DFT results

## palladium boride Pd3B [Pnma], Ag atom occupying a Pd lattice site (14-fold site), 8.33% Ag
r2SCAN results
density of states within about 0.4 eV of the Fermi energy: 0.361 states/eV per atom

## Sc5Cu2 [C2/c], neutral Cu-on-Sc antisite (next to 2 Cu), 28-atom cell
r2SCAN results
density of states within about 0.4 eV of the Fermi energy: 0.897 states/eV per atom